Calculated properties

Formula	Case	Theory	Remark	Harmonic band position averaged over modes with intensities as weights [1/cm]
Q³ α-cristobalite SiO2(101) surface (4.9 SiOH nm⁻²)	band of the torsion of CH3 bonded to C (mixed with the skeletal bend at N bonded to two C and Hf; 2 modes per cell) at the reacting site after the step O-H* + Hf(NEt2)4 → O-Hf(NEt2)3* + HNEt2, 1.6 nm² cell	PBEsol	such values missed their lab check in r2SCAN+rVV10; the product may have lower forms; less sure, as it couples to atoms that were held	297